Relaxed structures from a DFT study of Au on Ga's site at the Ga core of the 30° Shockley partial in GaAs (F-43m)

They can include metastable forms and reference structures, such as a clean host or a free molecule. Learned potentials proposed many of the starting structures, and made any amorphous part.

The defect in the dipole's cell (As288AuGa287, charge -1, net moment 1 μB), relaxed in r2SCAN:
576
Lattice="21.4436 -19.6645 0.9696 20.3312 19.6645 -0.8532 0 0 16.0337" pbc="T T T"
As 12.494 9.403 -0.361
Ga 28.725 10.241 -0.283
As 17.195 6.13 -0.184
Ga 26.462 6.944 -0.198
As 19.49 9.396 -0.166
As 26.429 9.395 -0.207
Ga 14.829 10.212 -0.237
Ga 21.806 10.212 -0.158
As 14.852 12.672 -0.214
Ga 24.122 13.489 -0.152
As 21.915 2.852 -0.064
Ga 17.251 3.677 -0.117
Ga 24.22 3.67 -0.086
As 24.156 6.124 -0.145
Ga 19.514 6.942 -0.149
As 21.811 12.667 -0.127
Ga 17.182 13.489 -0.139
As 17.245 15.946 -0.057
As 24.157 15.943 -0.08
Ga 19.579 16.777 -0.028
As 12.898 -0.433 0.097
Ga 15.158 0.398 0.051
Ga 22.03 0.4 0.059
Ga 12.951 -2.887 0.273
Ga 26.865 -2.862 0.256
As 29.296 -6.942 0.407
As 31.661 -3.576 0.42
Ga 10.726 -6.249 0.469
Ga 31.621 -6.056 0.501
As 10.716 -3.843 0.473
As 8.395 -6.992 0.599
Ga 6.126 -2.87 0.726
Ga 34.061 -2.845 0.805
As 6.211 -0.406 0.894
Ga 3.957 0.424 0.958
As 34.339 -0.451 1.11
As 41.217 -0.424 1.093
Ga 38.926 0.405 1.147
As 4.226 2.877 1.198
Ga 6.589 3.672 1.27
As 6.64 6.135 1.368
Ga 34.502 3.816 1.466
As 34.559 6.244 1.517
Ga 8.985 6.92 1.551
Ga 11.326 10.247 1.617
As 11.416 2.796 1.68
As 32.243 3.067 1.675
As 13.686 6.123 1.72
Ga 29.916 7.005 1.678
As 29.893 9.443 1.697
Au 32.238 0.612 1.763
Ga 13.728 3.662 1.793
Ga 27.677 3.686 1.845
As 27.627 6.142 1.798
Ga 16.013 6.94 1.804
As 16 9.397 1.781
As 22.962 9.39 1.843
Ga 18.325 10.212 1.835
Ga 25.271 10.206 1.806
As 25.264 12.655 1.835
As 9.512 -0.607 1.93
As 18.431 2.855 1.91
As 25.384 2.853 1.923
Ga 20.742 3.67 1.925
As 20.68 6.122 1.864
Ga 22.992 6.937 1.857
As 18.34 12.669 1.865
Ga 20.661 13.489 1.887
Ga 23.032 16.778 1.95
Ga 25.531 0.398 2.033
As 20.713 15.944 1.966
As 16.268 -0.415 2.101
As 23.227 -0.419 2.062
As 30.089 -0.441 2.123
Ga 11.695 0.367 2.076
Ga 18.565 0.405 2.066
As 18.732 -16.792 2.186
Ga 21.044 -15.962 2.163
As 21.107 -13.506 2.242
As 21.046 -3.681 2.191
Ga 16.396 -2.865 2.21
Ga 23.358 -2.87 2.198
Ga 23.427 -12.691 2.256
Ga 16.524 -12.633 2.295
As 16.517 -10.192 2.325
As 23.446 -10.236 2.286
Ga 18.823 -9.389 2.283
Ga 25.769 -9.429 2.333
As 25.756 -6.975 2.309
As 18.795 -6.94 2.268
Ga 14.151 -6.143 2.341
Ga 21.105 -6.132 2.256
As 14.101 -3.692 2.287
As 28.041 -3.714 2.295
Ga 30.356 -2.84 2.345
Ga 28.077 -6.16 2.382
As 30.448 -10.266 2.484
Ga 11.876 -9.425 2.456
As 11.859 -6.986 2.484
As 32.788 -6.943 2.538
Ga 9.546 -2.958 2.455
Ga 7.234 -6.188 2.619
As 7.25 -3.752 2.682
Ga 35.13 -6.165 2.755
As 35.184 -3.711 2.829
Ga 37.531 -2.885 2.924
Ga 7.526 0.398 2.884
As 2.841 -0.422 2.962
Ga 0.557 0.417 3.019
As 37.746 -0.426 3.135
Ga 35.458 0.42 3.103
As 7.782 2.836 3.281
As 35.619 2.883 3.411
Ga 33.383 7.001 3.541
Ga 10.157 3.581 3.601
Ga 31.062 3.844 3.625
As 10.162 6.069 3.592
As 12.494 9.4 3.649
As 31.054 6.265 3.694
Ga 12.49 6.925 3.697
Ga 28.736 10.233 3.72
As 14.926 2.846 3.84
As 17.19 6.122 3.825
Ga 26.464 6.951 3.805
As 19.49 9.392 3.841
As 26.433 9.401 3.8
Ga 14.826 10.212 3.775
Ga 21.807 10.209 3.85
As 14.848 12.674 3.8
As 21.917 2.852 3.94
As 28.826 2.882 3.856
Ga 17.248 3.667 3.894
Ga 24.218 3.671 3.917
As 24.159 6.125 3.86
Ga 19.51 6.936 3.86
As 21.815 12.665 3.88
Ga 17.178 13.488 3.871
Ga 24.129 13.488 3.855
As 24.174 15.945 3.929
Ga 22.057 0.401 4.05
Ga 28.884 0.42 4.005
As 17.233 15.945 3.953
Ga 19.563 16.775 3.982
As 19.764 -0.418 4.061
As 26.618 -0.428 4.101
Ga 15.062 0.399 4.086
As 22.186 -16.785 4.161
Ga 17.588 -15.959 4.207
Ga 24.517 -15.959 4.176
As 17.574 -3.688 4.209
As 24.531 -3.695 4.228
Ga 19.875 -2.869 4.184
As 12.75 -0.436 4.177
As 17.645 -13.499 4.283
As 24.585 -13.503 4.264
Ga 19.955 -12.682 4.254
Ga 26.919 -12.695 4.33
As 19.968 -10.225 4.285
Ga 15.35 -9.403 4.34
Ga 22.284 -9.413 4.287
As 15.326 -6.956 4.329
As 22.265 -6.958 4.27
Ga 17.63 -6.138 4.273
Ga 24.585 -6.15 4.298
Ga 12.937 -2.883 4.293
Ga 26.851 -2.878 4.258
As 13.049 -10.23 4.429
As 26.947 -10.233 4.352
As 29.288 -6.951 4.414
As 31.63 -3.622 4.415
Ga 29.282 -9.422 4.462
Ga 10.682 -6.15 4.492
Ga 31.621 -6.099 4.512
As 10.645 -3.689 4.508
As 8.387 -6.99 4.604
Ga 6.161 -2.901 4.728
Ga 33.989 -2.877 4.814
As 6.346 -0.437 4.875
Ga 4.049 0.416 4.957
As 34.276 -0.414 5.129
As 41.148 -0.424 5.111
Ga 38.86 0.417 5.166
As 4.241 2.874 5.202
Ga 6.593 3.681 5.269
As 6.643 6.141 5.373
Ga 32.168 0.665 5.454
Ga 34.535 3.753 5.453
As 34.531 6.193 5.527
As 32.205 3.046 5.639
Ga 8.987 6.923 5.557
Ga 11.328 10.244 5.628
As 11.382 2.78 5.703
As 13.677 6.107 5.731
Ga 29.898 7.02 5.712
As 29.888 9.453 5.717
Ga 13.72 3.641 5.809
Ga 27.658 3.696 5.847
As 27.614 6.148 5.81
Ga 16.008 6.928 5.813
As 15.998 9.388 5.787
Ga 18.324 10.205 5.841
Ga 25.271 10.2 5.815
As 25.26 12.648 5.847
As 18.441 2.854 5.916
As 25.369 2.855 5.933
Ga 20.749 3.669 5.933
As 20.683 6.121 5.87
Ga 22.994 6.935 5.863
As 22.962 9.386 5.85
As 18.341 12.662 5.869
Ga 20.662 13.484 5.891
Ga 23.028 16.779 5.948
As 30.11 -0.413 6.042
Ga 18.601 0.405 6.045
As 20.713 15.94 5.964
As 16.315 -0.424 6.058
As 23.18 -0.427 6.089
Ga 25.461 0.401 6.074
As 18.716 -16.785 6.201
Ga 21.035 -15.957 6.175
As 21.038 -3.691 6.204
Ga 16.414 -2.875 6.207
Ga 23.347 -2.878 6.211
Ga 11.622 0.371 6.237
As 21.103 -13.501 6.252
Ga 16.505 -12.667 6.303
Ga 23.424 -12.681 6.266
As 16.503 -10.218 6.336
As 23.449 -10.225 6.296
Ga 18.812 -9.406 6.294
Ga 25.776 -9.415 6.344
As 18.787 -6.955 6.281
As 25.77 -6.956 6.319
Ga 14.165 -6.16 6.339
Ga 21.097 -6.143 6.267
As 14.124 -3.711 6.275
As 28.06 -3.676 6.307
Ga 11.881 -9.445 6.439
As 11.873 -7.012 6.438
Ga 28.098 -6.139 6.392
Ga 30.4 -2.86 6.363
As 30.449 -10.265 6.493
As 32.787 -6.946 6.555
Ga 7.232 -6.209 6.633
Ga 9.529 -3.011 6.614
As 7.227 -3.772 6.716
Ga 35.124 -6.144 6.76
As 35.159 -3.677 6.845
Ga 37.516 -2.881 6.93
As 2.841 -0.419 6.925
Ga 0.56 0.42 6.986
Ga 7.343 0.427 6.964
As 37.66 -0.415 7.147
As 9.516 -0.618 7.24
Ga 35.36 0.452 7.256
As 7.758 2.849 7.292
As 35.592 2.903 7.46
Ga 10.151 3.594 7.625
As 10.155 6.076 7.603
Ga 33.376 6.989 7.56
Ga 31.055 3.757 7.714
As 31.062 6.201 7.684
Ga 12.489 6.925 7.707
As 12.495 9.399 7.658
Ga 28.723 10.232 7.734
As 14.95 2.848 7.847
As 17.199 6.126 7.831
Ga 26.455 6.943 7.824
As 19.491 9.392 7.849
As 26.427 9.393 7.812
Ga 14.828 10.213 7.775
As 14.851 12.677 7.795
As 28.795 2.888 7.864
Ga 17.263 3.675 7.899
Ga 24.217 3.672 7.935
As 24.151 6.124 7.873
Ga 19.517 6.939 7.867
Ga 21.807 10.206 7.858
As 21.808 12.66 7.888
Ga 17.184 13.487 7.871
Ga 24.119 13.478 7.864
As 17.242 15.944 7.946
As 24.141 15.932 7.935
Ga 28.936 0.447 8.023
As 21.915 2.85 7.954
Ga 19.573 16.778 7.981
As 12.969 -0.46 8.128
As 19.734 -0.419 8.085
As 26.658 -0.42 8.072
Ga 15.216 0.408 8.061
Ga 22.028 0.398 8.078
As 22.189 -16.784 8.162
Ga 17.579 -15.958 8.225
Ga 24.52 -15.955 8.178
As 17.568 -3.69 8.223
As 24.534 -3.691 8.236
Ga 19.869 -2.87 8.196
As 17.635 -13.501 8.297
As 24.586 -13.5 8.267
Ga 19.949 -12.683 8.265
Ga 26.921 -12.696 8.339
As 19.967 -10.227 8.295
Ga 22.283 -9.412 8.297
As 15.318 -6.964 8.342
As 22.268 -6.957 8.279
Ga 17.623 -6.142 8.285
Ga 24.588 -6.146 8.308
Ga 12.99 -2.92 8.292
Ga 26.852 -2.87 8.276
As 13.033 -10.23 8.439
As 26.949 -10.232 8.362
Ga 15.341 -9.414 8.351
As 29.29 -6.944 8.427
As 31.642 -3.604 8.445
Ga 29.283 -9.418 8.47
Ga 10.734 -6.303 8.482
Ga 31.621 -6.087 8.524
As 10.758 -3.896 8.486
As 8.393 -7.001 8.615
Ga 6.106 -2.899 8.738
Ga 34.002 -2.808 8.859
As 6.144 -0.428 8.895
Ga 3.907 0.441 8.976
As 41.183 -0.421 9.092
Ga 38.893 0.414 9.139
As 34.137 -0.358 9.243
As 4.222 2.885 9.215
Ga 6.589 3.679 9.291
As 6.639 6.14 9.388
Ga 34.485 3.753 9.512
As 34.526 6.192 9.547
Ga 8.984 6.926 9.571
Ga 11.329 10.247 9.637
As 11.43 2.806 9.691
As 32.186 2.999 9.702
As 13.691 6.126 9.737
Ga 29.904 7.005 9.703
As 29.891 9.442 9.714
As 9.586 -0.624 9.786
Ga 13.746 3.668 9.811
As 27.62 6.138 9.821
Ga 16.019 6.939 9.817
As 16.004 9.395 9.79
Ga 18.327 10.211 9.849
Ga 25.272 10.206 9.826
As 18.439 2.856 9.929
As 25.379 2.855 9.947
Ga 20.749 3.671 9.946
Ga 27.673 3.684 9.9
As 20.682 6.124 9.882
Ga 22.994 6.938 9.878
As 22.963 9.391 9.861
As 18.341 12.667 9.877
As 25.266 12.657 9.852
Ga 20.661 13.487 9.9
As 30.034 -0.411 10.033
As 20.709 15.942 9.974
Ga 23.025 16.775 9.964
As 16.3 -0.419 10.113
As 23.213 -0.422 10.088
Ga 11.776 0.389 10.063
Ga 18.589 0.406 10.085
Ga 25.507 0.402 10.072
As 18.722 -16.789 10.205
Ga 21.038 -15.958 10.178
As 21.043 -3.687 10.212
Ga 16.415 -2.872 10.226
Ga 23.354 -2.874 10.222
As 21.103 -13.502 10.259
Ga 16.499 -12.668 10.32
Ga 23.425 -12.685 10.275
As 16.502 -10.219 10.345
As 23.448 -10.228 10.305
Ga 18.811 -9.406 10.303
As 18.79 -6.954 10.288
As 25.765 -6.96 10.329
Ga 21.1 -6.14 10.276
As 14.126 -3.71 10.307
As 28.048 -3.685 10.32
Ga 25.774 -9.417 10.353
Ga 14.162 -6.161 10.357
Ga 28.091 -6.142 10.405
Ga 9.564 -3.011 10.421
Ga 30.368 -2.831 10.368
Ga 32.166 0.658 10.416
As 30.449 -10.261 10.502
Ga 11.882 -9.447 10.474
As 11.871 -7.011 10.498
As 32.794 -6.941 10.56
Ga 7.237 -6.189 10.634
As 7.253 -3.749 10.69
Ga 35.136 -6.154 10.76
As 35.192 -3.694 10.837
Ga 7.497 0.402 10.789
Ga 37.548 -2.89 10.934
As 2.82 -0.425 10.97
Ga 0.546 0.422 11.016
As 37.783 -0.435 11.134
Ga 35.501 0.371 11.209
As 7.803 2.822 11.282
As 35.617 2.857 11.458
Ga 10.18 3.587 11.623
As 10.165 6.072 11.604
Ga 33.38 6.996 11.577
Ga 31.088 3.851 11.729
As 31.051 6.267 11.704
Ga 12.494 6.928 11.715
As 12.496 9.402 11.667
Ga 28.733 10.241 11.736
As 17.194 6.127 11.841
Ga 26.466 6.949 11.834
As 26.433 9.401 11.82
Ga 14.831 10.208 11.782
As 14.855 12.666 11.8
As 14.936 2.853 11.858
As 28.847 2.861 11.885
Ga 17.256 3.673 11.911
Ga 24.224 3.671 11.948
As 24.16 6.125 11.882
Ga 19.513 6.941 11.877
As 19.491 9.396 11.859
Ga 21.808 10.214 11.868
As 21.816 12.67 11.896
Ga 17.184 13.484 11.884
Ga 24.131 13.493 11.873
As 24.178 15.949 11.94
As 21.921 2.853 11.963
As 17.245 15.939 11.965
Ga 19.572 16.773 11.995
As 12.791 -0.438 12.15
As 19.766 -0.416 12.092
As 26.636 -0.422 12.11
Ga 15.091 0.407 12.081
Ga 22.061 0.402 12.084
Ga 28.924 0.382 12.071
As 22.184 -16.782 12.173
Ga 17.578 -15.961 12.23
Ga 24.516 -15.954 12.195
As 17.576 -3.688 12.233
As 24.533 -3.692 12.249
Ga 19.877 -2.868 12.206
As 17.64 -13.502 12.306
As 24.586 -13.498 12.28
Ga 19.951 -12.683 12.274
As 19.966 -10.226 12.304
Ga 22.283 -9.411 12.306
As 22.267 -6.956 12.289
Ga 17.63 -6.139 12.293
Ga 24.587 -6.145 12.319
Ga 12.947 -2.888 12.296
Ga 26.852 -2.868 12.294
Ga 26.921 -12.69 12.351
As 26.952 -10.227 12.37
Ga 15.349 -9.406 12.362
As 15.327 -6.959 12.353
As 29.299 -6.936 12.433
As 31.66 -3.585 12.436
As 13.049 -10.234 12.453
Ga 29.286 -9.411 12.48
Ga 10.686 -6.151 12.486
Ga 31.63 -6.07 12.526
As 10.655 -3.692 12.489
As 8.388 -6.981 12.62
Ga 6.166 -2.892 12.743
Ga 34.049 -2.848 12.849
As 6.377 -0.43 12.84
Ga 4.066 0.413 12.942
Ga 32.268 0.653 12.914
As 41.187 -0.428 13.116
As 34.406 -0.432 13.242
Ga 38.915 0.418 13.167
As 4.247 2.87 13.213
Ga 6.604 3.663 13.286
As 6.649 6.129 13.383
Ga 34.518 3.753 13.493
As 34.539 6.196 13.554
Ga 8.99 6.92 13.574
Ga 11.326 10.252 13.643
As 11.401 2.8 13.708
As 32.234 2.985 13.675
As 13.684 6.118 13.748
Ga 29.9 7.031 13.727
As 29.888 9.463 13.729
Ga 13.727 3.655 13.826
As 27.624 6.136 13.829
Ga 16.012 6.939 13.829
As 16 9.396 13.803
Ga 25.271 10.207 13.834
As 18.438 2.858 13.936
Ga 27.689 3.675 13.883
As 20.683 6.124 13.889
Ga 22.995 6.938 13.883
As 22.962 9.39 13.868
Ga 18.325 10.211 13.859
As 18.342 12.668 13.889
As 25.262 12.655 13.864
Ga 20.663 13.49 13.909
As 30.265 -0.343 14.036
As 25.388 2.854 13.957
Ga 20.747 3.671 13.952
As 20.719 15.946 13.983
Ga 23.039 16.783 13.967
As 16.296 -0.416 14.083
As 23.207 -0.421 14.113
Ga 11.598 0.374 14.143
Ga 18.586 0.407 14.068
Ga 25.504 0.4 14.108
As 18.724 -16.783 14.215
Ga 21.038 -15.954 14.19
As 21.04 -3.685 14.225
Ga 16.402 -2.867 14.223
Ga 23.351 -2.872 14.232
As 21.108 -13.498 14.268
Ga 16.506 -12.661 14.327
Ga 23.428 -12.678 14.284
As 23.454 -10.221 14.312
Ga 18.813 -9.4 14.314
As 18.788 -6.949 14.301
As 25.779 -6.949 14.336
Ga 21.099 -6.137 14.286
As 14.11 -3.696 14.298
As 28.086 -3.658 14.324
As 16.505 -10.212 14.357
Ga 25.781 -9.408 14.362
Ga 14.157 -6.146 14.355
Ga 28.107 -6.12 14.411
Ga 30.418 -2.782 14.37
As 30.451 -10.266 14.507
Ga 11.876 -9.422 14.456
As 11.862 -6.986 14.456
As 32.788 -6.937 14.57
Ga 9.533 -2.963 14.577
Ga 7.233 -6.191 14.653
As 7.238 -3.756 14.729
Ga 35.139 -6.174 14.766
As 35.2 -3.729 14.844
Ga 37.54 -2.886 14.946
As 2.874 -0.416 14.935
Ga 7.407 0.408 14.944
As 9.576 -0.599 15.049
Ga 0.585 0.418 15.004
As 37.791 -0.429 15.152
Ga 35.525 0.429 15.26
As 7.767 2.838 15.309
As 35.616 2.897 15.477
Ga 10.155 3.583 15.638
As 10.158 6.07 15.617
Ga 33.376 7.016 15.573
Ga 31.108 3.772 15.727
As 31.07 6.216 15.687
Ga 12.488 6.928 15.722
As 14.941 2.847 15.866
As 28.847 2.872 15.889
As 19.729 -0.414 16.103
As 26.738 -0.409 16.092
Ga 29.069 0.419 16.067
As 22.195 -16.785 16.176
Ga 17.582 -15.953 16.242
Ga 24.527 -15.962 16.195
As 17.559 -3.679 16.241
Ga 19.863 -2.865 16.213
As 17.65 -13.494 16.314
As 24.591 -13.504 16.282
Ga 19.958 -12.678 16.281
As 19.973 -10.222 16.311
Ga 22.288 -9.408 16.313
As 22.273 -6.953 16.295
Ga 17.619 -6.13 16.301
Ga 24.593 -6.141 16.322
As 24.544 -3.685 16.25
Ga 26.927 -12.702 16.351
As 26.953 -10.236 16.375
Ga 15.341 -9.395 16.368
As 15.312 -6.946 16.36
As 13.032 -10.204 16.454
Ga 29.286 -9.415 16.484
